## In4GaAs5 [I-4], neutral As vacancy (next to 4 In), 40-atom cell, from the pure elements
DFT-PBEsol results
formation enthalpy: 2.45 eV

## Mg5Al9 [#166], neutral aluminum vacancy defect (Vac_Al) (site 3 of 3), 56-atom supercell, Mg-rich conditions
hybrid DFT (HSE06) results
remark: doubtful: it includes the strain energy of another functional's geometry
formation enthalpy: 0.51 eV

## In3Ga2Al2P7 [#160], neutral gallium vacancy defect (Vac_Ga) (site 1 of 2), 42 atoms per supercell, pure elements as reference
MACE-MPA-0 (machine-learned potential) results
formation enthalpy: 2.71 eV

## La5Ga2Sn [#140], neutral gallium on the tin site (Ga_Sn), 32 atoms per supercell, pure elements as reference
BEEF-vdW results
remark: doubtful: it includes the strain energy of another functional's geometry
formation enthalpy: 0.80 eV

## ZrRh2Cu [#225], neutral zirconium on the copper site (Zr_Cu), 32 atoms per supercell, pure elements as reference
WC results
remark: doubtful: it includes the strain energy of another functional's geometry
formation enthalpy: -2.06 eV

## MgAuIn [P-62m], neutral Au vacancy (next to 3 In and 6 Mg), 27-atom cell, from the pure elements
DFT (r2SCAN) results
formation enthalpy: 1.55 eV

## Al7As4Sb3 [#8], neutral arsenic on the antimony site (As_Sb) (site 3 of 3), 28 atoms per supercell, pure elements as reference
rSCAN results
remark: doubtful: it includes the strain energy of another functional's geometry
formation enthalpy: -0.74 eV

## In2Ga4P3As3 [P1], neutral As-on-In antisite (next to 4 As), 24-atom cell, from the pure elements
PET-OMat-S+D3(BJ) (machine-learned potential) results
formation enthalpy: 1.44 eV

## ordered Pb2CdSe2.5Te0.5 [#164], neutral cadmium vacancy defect (Vac_Cd), 36 atoms per supercell, pure elements as reference
DFT (r2SCAN) results
remark: doubtful
formation enthalpy: 2.14 eV

## Au4Ga3Sn3 [P3m1], neutral Au vacancy (site 1 of 4), 40-atom cell, from the pure elements
hybrid DFT (HSE06) results
remark: doubtful: it includes the strain energy of another functional's geometry
formation enthalpy: 0.55 eV

## CdZn2Se3, neutral Zn vacancy in a sheet, 36-atom cell, from the pure elements
DFT (LDA) results
remark: doubtful: it includes the strain energy of another functional's geometry
formation enthalpy: 2.43 eV

## PdNi2Ag3In9 [#156], neutral indium vacancy defect (Vac_In) (next to 3 Ag, 6 In, 1 Ni and 1 Pd), 45 atoms per supercell, pure elements as reference
DFT-PBEsol results
formation enthalpy: 1.24 eV